Boltzmann equation in r2SCAN+rVV10 run on Cu3GaTe4 (I-42m), temperature: 300 finished: mean width of the phonons, as a share of their frequency, at 300 K by the Boltzmann equation in r2SCAN = 1.18 %, share of the lattice thermal conductivity that is tunnelling between modes at 300 K by the Boltzmann equation in r2SCAN = 0.91 %
DFT (r2SCAN) run on Zn4Se3S (P-43m) finished: bulk modulus = 68 GPa
perturbation theory (r2SCAN) run on ordered Mg0.5Zn0.5S (Pna2_1), temperature: 300, bands: hse06, carriers: holes, doping: 19 finished: electronic permittivity, as AMSET was given it = 4.5
hybrid DFT (HSE06) run on alpha-NaAlH4 finished: calculated least direct gap = 5.93 eV